## Cu (Fm-3m, #225), (111) cleavage through a layer of substitutional Hf on Cu sites, 1 Hf per 4 primitive in-plane unit cells (planar density 4.52 × 10¹⁴ cm⁻²), electrically neutral cell, fracture plane between layers initially 2.06 Å apart
r²SCAN results
remark: not checked against measurements
relaxed cleavage energy (sum over both faces): 2.77 J/m^2

## Al (Fm-3m, #225), decohesion between adjacent (100) planes, bulk interplanar distance at the cut d = 1.99 Å
r2SCAN+rVV10 on r2SCAN geometries results
remark: not checked against measurements
relaxed W_sep (1×1 cell, total for the two surfaces): 2.48 J/m^2
unrelaxed cleavage energy (total for both faces): 2.48 J/m^2
σ_max of the rigid traction–separation curve (estimated at the r²SCAN peak position): 16.3 GPa

## RuAl (Pm-3m, #221), decohesion between adjacent (211) planes, cleavage across an interplanar gap of 1.22 Å, exposing Ru and Al atoms on each side
PBEsol on rescaled r2SCAN geometries results
remark: not checked against measurements; may be of another magnetic state
relaxed W_sep (1×1 cell, total for the two surfaces): 5.72 J/m^2
unrelaxed cleavage energy (total for both faces): 5.88 J/m^2
σ_max of the rigid traction–separation curve (estimated at the r²SCAN peak position): 34.9 GPa

## Ag (Fm-3m), cleavage through a sheet of Cu on Ag sites in the (111) plane, 3.42 Cu per nm² or 1 per 4 primitive cells of the plane, neutral cell, cut between atomic planes 2.37 Å apart
r2SCAN+rVV10 on r2SCAN geometries results
remark: not checked against measurements
relaxed cleavage energy (sum over both faces): 2.47 J/m^2

## VAl3 (I4/mmm, #139), decohesion between adjacent (001) planes, D022 structure, cut between atomic planes 2.06 Å apart, with Al outermost on one side and V and Al on the other
RPBE on rescaled r2SCAN geometries results
remark: not checked against measurements; may be of another magnetic state
relaxed W_sep (1×1 cell, total for the two surfaces): 3.73 J/m^2
unrelaxed cleavage energy (total for both faces): 3.84 J/m^2
σ_max of the rigid traction–separation curve (estimated at the r²SCAN peak position): 25.3 GPa

## Co (P63/mmc, #194), (0001) cleavage through a layer of substitutional V on Co sites, 1 V per 4 primitive in-plane unit cells (planar density 4.78 × 10¹⁴ cm⁻²), electrically neutral cell, fracture plane between layers initially 1.98 Å apart
RPBE on rescaled PBEsol geometries results
remark: not checked against measurements
relaxed cleavage energy (sum over both faces): 3.92 J/m^2

## In (I4/mmm), cleavage on the (100) plane, body-centred tetragonal structure, cut between atomic planes 1.61 Å apart
r²SCAN results
remark: not checked against measurements; in r2SCAN the structure is unstable, or nearly so, even before it's strained
relaxed W_sep (1×1 cell, total for the two surfaces): 0.760 J/m^2
unrelaxed cleavage energy (total for both faces): 0.795 J/m^2
critical cleavage stress σ_c for rigid separation: 3.94 GPa
opening displacement at peak traction: 0.56 angstrom
rigid W_sep per broken bond: 0.13 eV

## NiAl (Pm-3m, #221), decohesion between adjacent (111) planes, split across an interplanar gap of 0.83 Å, exposing nickel on one face and aluminum on the opposite face
PBEsol on rescaled r2SCAN geometries results
remark: not checked against measurements
relaxed W_sep (1×1 cell, total for the two surfaces): 4.56 J/m^2
unrelaxed cleavage energy (total for both faces): 4.89 J/m^2
σ_max of the rigid traction–separation curve (estimated at the r²SCAN peak position): 27.9 GPa